InGaZnO4 in the amorphous phase, In atom (with a share of the trapped electrons; neighbours O at 2.15, 2.16, 2.27 and 2.43 Å; nearest metal Zn at 2.94 Å; 1.88 Å from the defect) at an O vacancy (charge 0; the missing O was bonded to 1 In and 2 Zn; nearest metals Zn at 1.9 Å, In at 1.9 Å, Zn at 2.3 Å, Ga at 2.8 Å and Ga at 3.0 Å)
functional: HSE06 on r2SCAN geometries
remark: such values missed their lab check, which had only other elements; a learned potential made the glass
¹¹⁵In quadrupolar coupling constant C_Q: 192 MHz
electric-field-gradient (EFG) asymmetry η: 0.70